1. TiFe2Co5 (I4/mmm, #139): r2SCAN meta-GGA (remark: doubtful) mean density of states in a window of roughly ±0.2 eV centred on EF 0.780 states/eV per atom, spin polarization near the Fermi level -18.01 %, largest on-site spin moment 3.062 μ_B
2. La2SnO, (001) thin film, about 9 Å thick, orientation given in the ordered crystal's axes, with yttrium in place of the outermost lanthanum: DFT (PBEsol) mean density of states in a window of roughly ±0.2 eV centred on EF 0.257 states/eV per atom
3. NiCu3 (P4/mmm, #123), (110) surface plane, film thickness 7.1 Å: r2SCAN meta-GGA mean density of states in a window of roughly ±0.2 eV centred on EF 0.574 states/eV per atom
4. BaSr3Pd (I4mm, #107), (100) surface plane, film thickness 9.1 Å: BLYP mean density of states in a window of roughly ±0.2 eV centred on EF 0.629 states/eV per atom
5. Ti2As, (001) thin film, thickness ≈ 14 Å, Nb substituted for the outermost Ti: r2SCAN meta-GGA mean density of states in a window of roughly ±0.2 eV centred on EF 0.565 states/eV per atom
6. SrAu2AgAl2 (P-3m1, #164): HSE06 hybrid DFT mean density of states in a window of roughly ±0.2 eV centred on EF 0.251 states/eV per atom
7. Mg3RhCu2 (P4/mmm, #123), (110) surface plane, film thickness 8.9 Å: HSE06 hybrid DFT (remark: doubtful) mean density of states in a window of roughly ±0.2 eV centred on EF 0.512 states/eV per atom
8. MoFePtNi (I-4m2, #119), (100) surface plane, film thickness 5.4 Å: r2SCAN meta-GGA mean density of states in a window of roughly ±0.2 eV centred on EF 0.849 states/eV per atom, spin polarization near the Fermi level -22.68 %, largest on-site spin moment 3.284 μ_B
9. Y8RuCu2 (C2/m, #12), (100) surface plane, film thickness 8.1 Å: WC mean density of states in a window of roughly ±0.2 eV centred on EF 1.066 states/eV per atom
10. NbNiGe (Pnma), (010) surface, 7.5 Å film: DFT (PBEsol) mean density of states in a window of roughly ±0.2 eV centred on EF 0.912 states/eV per atom
11. Y3Ru2Au (P4/mmm, #123): DFT (PBEsol) mean density of states in a window of roughly ±0.2 eV centred on EF 0.498 states/eV per atom, GH 44.25 GPa, Young's modulus E in the Hill approximation 117.5 GPa, single-crystal elastic constant C11 199.3 GPa, single-crystal elastic constant C12 55.23 GPa, single-crystal elastic constant C13 87.66 GPa
12. Nb2Ru3Al (P4/mmm, #123), (110) surface plane, film thickness 8.7 Å: r2SCAN meta-GGA (remark: doubtful) mean density of states in a window of roughly ±0.2 eV centred on EF 0.479 states/eV per atom
13. Zr3In (P63/mmc, #194), (10-10) surface plane, film thickness 10.8 Å: r2SCAN+D3(BJ)-ATM mean density of states in a window of roughly ±0.2 eV centred on EF 0.888 states/eV per atom
14. Pt2CuAl (I4/mmm, #139), (100) surface plane, film thickness 8.0 Å: DFT (PBEsol) mean density of states in a window of roughly ±0.2 eV centred on EF 0.453 states/eV per atom
15. NbNi2Al5 (I4/mmm, #139), (100) surface plane, film thickness 7.9 Å: HISS mean density of states in a window of roughly ±0.2 eV centred on EF 0.259 states/eV per atom
16. Zr2CoNiSb2 (I-42d, #122), (110) surface plane, film thickness 6.4 Å: BEEF-vdW mean density of states in a window of roughly ±0.2 eV centred on EF 0.526 states/eV per atom
17. Y6CoCu5 (Immm), (001) surface, 7.2 Å film: HSE06 hybrid DFT (remark: doubtful) mean density of states in a window of roughly ±0.2 eV centred on EF 0.680 states/eV per atom
18. CoCuSn2 (P-6m2), (11-20) surface, 6.0 Å film: HSE12s mean density of states in a window of roughly ±0.2 eV centred on EF 0.425 states/eV per atom, spin polarization near the Fermi level 11.37 %, largest on-site spin moment 1.986 μ_B
19. TiPdGe (P63mc, #186), (11-20) surface plane, film thickness 8.4 Å: DFT (PBEsol) mean density of states in a window of roughly ±0.2 eV centred on EF 0.923 states/eV per atom
20. HfZr2 (P6/mmm, #191), (10-10) surface plane, film thickness 17.1 Å: HISS mean density of states in a window of roughly ±0.2 eV centred on EF 0.637 states/eV per atom
21. NiCu5 (C2/m): r2SCAN meta-GGA mean density of states in a window of roughly ±0.2 eV centred on EF 0.419 states/eV per atom
22. BaSn2Ge2 (I4/mmm), (100) surface, 9.8 Å film: HSEsol (remark: doubtful) mean density of states in a window of roughly ±0.2 eV centred on EF 0.383 states/eV per atom
23. Mn6Ge2P (P-62m, #189), (10-10) surface plane, film thickness 10.9 Å: r2SCAN meta-GGA mean density of states in a window of roughly ±0.2 eV centred on EF 0.380 states/eV per atom, spin polarization near the Fermi level -22.81 %, largest on-site spin moment 3.750 μ_B
24. RuRh8 (I4/mmm, #139), (100) surface plane, film thickness 12.0 Å: r2SCAN meta-GGA mean density of states in a window of roughly ±0.2 eV centred on EF 1.326 states/eV per atom